{"compound": "tetragonal NbAl₃ (niobium trialuminide)", "space_group": "I4/mmm", "system": "tI8 D0₂₂, stretched along [100] under uniaxial stress", "method": "r²SCAN", "remark": "past the first instability in r2SCAN", "d_min(Nb–Al) at peak stress (neighbor pairs of the unstrained lattice) [Å]": 2.78, "largest separation of initially neighbouring niobium and aluminum atoms at the highest stress reached [Å]": 3.11, "minimum Al–Al distance at maximum stress among atoms that are neighbors in the unstrained crystal [Å]": 2.83, "d_max(Al–Al) at peak stress over the neighbour pairs of the undeformed lattice [Å]": 3.06}